At the r²SCAN-L level, rock salt YbAs shows a site-resolved spin magnetic moment of Yb of 0.00 Bohr magnetons. Measurements on it find an ordered moment of 0.82 μB (for Yb).